Calculated properties

## hydroxylated m-HfO2(-111) with 2.3 terminal OH, 2.3 bridging OH and 2.3 H2O per nm², surface Hf atom (bonded to 6 O, and to N of the adsorbate; 1.9 Å below the adsorbate-free surface's top heavy atom) beside intact adsorbed Hf(NMe2)4, coverage 0.76 per nm²
r2SCAN+rVV10 results
remark: at best metastable, as a reacted form is lower; a bond of the surface opens
min. Hf-O bond distance: 2.06 Å
d_max(Hf–O): 2.22 Å
hafnium–nitrogen bond distance to the adsorbate: 2.40 Å

## reaction Ir(CH2CHCHCH2)(Cp)* → Ir(CH2CHCCH2)(Cp)* + H* on Ir(211) precovered with 7.7 CO per nm², 1.82 nm² cell
RPBE//rev-vdW-DF2 results
remark: the reactant is unbound in this method, so this means little
barrier height from the adsorbed reactant to the transition state: 0.84 eV